Computed values

Q: What does r2SCAN+rVV10 give for W6Se3S in Amm2 (remark: doubtful: the cell and its end members may not have kept one structure)?
A: The energy of mixing from W3S2 and W3Se2 in the I4/mmm structure is 34.06 meV/atom.

Q: What does rVV10 give for W3SeS in Cmcm, #63 (remark: doubtful: the cell and its end members may not have kept one structure)?
A: The energy of mixing from W3S2 and W3Se2 in the I4/mmm structure is 0.271 meV/atom.